Calculated properties

Ru-Ir-Cu-Al compound RuIr2Cu2Al4 (C2), Co substitutional on Ru, 1/4 substitution by r²SCAN => density of states within about 0.4 eV of the Fermi level 0.578 states/eV per atom, spin polarisation near the Fermi level -8.85 %, net spin moment of the cell 3.797 μB, largest spin moment on one atom 1.677 μB
LaAlGeO5 (C2/c) by PBEsol+D3 => formation energy -2.79 eV per atom
Pb3Sn2Se5 (Immm), (010) surface, 9.1 Å film by HSE => electron affinity 3.53 eV
calcium metavanadate (C2/c), W substitutional on vanadium, 1/8 substitution by r²SCAN+rVV10 => net spin moment of the cell 1 μB, largest spin moment on one atom 0.684 μB
magnesium copper phosphide MgCuP (F-43m), (110) surface, 6.1 Å slab by N12-SX => electron affinity 3.25 eV
BeZn4S3Te2 (R3m), (11-20) surface, 3.9 Å film by HSE => surface energy 0.11 J/m²
Al8As7Sb (Cm), neutral Al interstitial, 48-atom cell, from the pure elements by GGA-PBEsol (remark: doubtful) => formation energy 2.60 eV
W3Mo2S7Se3 (Cm), 2D form, 2-layer slab by r²SCAN+D3(BJ) => mean distance to the nearest neighbour 2.426 Å, height between the outermost atoms 9.691 Å, mean spacing of the layers 6.345 Å